r2SCAN run on Sc7Cl12 in R3, rhombohedral finished: calculated band gap = 0.6 eV
r²SCAN+rVV10 run on TlSrCuCl4 in P21/m, monoclinic finished: nearest neighbours (Cu–Cl) = 2.23 Å, nearest neighbours (Sr–Cl) = 2.87 Å, nearest neighbours (Tl–Cl) = 3.12 Å
r2SCAN run on samarium disilicate in P21/c, monoclinic finished: elastic constant (C44) = 50.3 GPa, elastic constant (C55) = 45.9 GPa, elastic constant (C66) = 34.4 GPa, elastic constant (C15) = 9.1 GPa, elastic constant (C25) = 14.7 GPa, elastic constant (C35) = 24.9 GPa
r2SCAN run on Au5Ga in Cmmm, orthorhombic finished: reflectance (450 nm) = 54 %, reflectance (550 nm) = 62 %, reflectance (633 nm) = 73 %, reflectance (650 nm) = 75 %
r2SCAN run on LaPd6Al4 in P-6m2, hexagonal finished: interband ε2 (3 eV) = 11, interband ε2 (5 eV) = 7.0
r²SCAN+U+rVV10 run on CsRb2FeCl5 in I4/mcm, tetragonal finished: mean Bader basin volume (Cs) = 37.7 Å³, mean Bader basin volume (Rb) = 26.8 Å³, mean Bader basin volume (Fe) = 13.5 Å³, mean Bader basin volume (Cl) = 34.3 Å³
r2SCAN run on LaHSe in P63/mmc, hexagonal finished: hole mass (in the ab plane) = 0.55 m_e, hole mass (along c) = 3.7 m_e
r2SCAN run on MgAu5Bi in P4/mmm, tetragonal finished: resistivity times mean free path along worst axis = 14.5 ×10⁻¹⁶ Ω m²
r²SCAN+U run on HoMn2O5 in Pbam, orthorhombic (remark: 4f levels left out) finished: energy above hull = 0.0 meV/atom, density = 6.80 g/cm³, net moment without 4f moments = 0.00 μB per formula unit; vs measured: density 6.69 g/cm³ (X-ray)
r²SCAN shifted to the HSE06 gap run on AgPbScF6 in P-31c, trigonal finished: refractive index at long wavelengths = 1.61, electronic permittivity = 2.58, refractive index at 589 nm = 1.62, birefringence at long wavelengths = 0.015, birefringence at 589 nm = 0.015, Abbe number = 49
r2SCAN run on CrFe14Ga in Cmmm, orthorhombic finished: electrons per atom (filled shells, Cr 3d) = 5.0, band centre from the Fermi level (filled shells, Cr 3d) = -3.18 eV, electrons per atom (filled shells, Fe 3d) = 6.8, band centre from the Fermi level (filled shells, Fe 3d) = -2.52 eV, electrons per atom (filled shells, Ga 4s) = 1.3, band centre from the Fermi level (filled shells, Ga 4s) = -7.85 eV
r2SCAN run on MgGa4 in Imma, orthorhombic (remark: metallic, and in good metals electrons carry most of the heat) finished: bulk over shear modulus = 4.71, longitudinal sound speed = 3.64 km/s, transverse sound speed = 1.48 km/s, mean sound speed = 1.68 km/s, Debye temperature = 190 K, minimum lattice thermal conductivity = 0.53 W/(m K)
r2SCAN run on YNi2Pt3 in P6/mmm, hexagonal finished: mean Bader basin volume (Y) = 15.0 Å³, mean Bader basin volume (Ni) = 11.9 Å³, mean Bader basin volume (Pt) = 19.5 Å³
r²SCAN+U run on Sr2InMoO6 in I4/mmm, tetragonal finished: mean Bader charge (Sr) = 1.65 e, mean Bader charge (In) = 2.01 e, mean Bader charge (Mo) = 2.68 e, mean Bader charge (O) = -1.33 e
r²SCAN+U run on NiMoF6 in R-3, rhombohedral finished: elastic constant (C11) = 56.1 GPa, elastic constant (C12) = -3.3 GPa, elastic constant (C13) = 28.6 GPa, elastic constant (C33) = 94.5 GPa, elastic constant (C44) = 45.5 GPa, elastic constant (C14) = -20.8 GPa
r2SCAN run on LiAlSi in F-43m finished: elastic constant (C11) = 141 GPa, elastic constant (C12) = 30.6 GPa, elastic constant (C44) = 65.8 GPa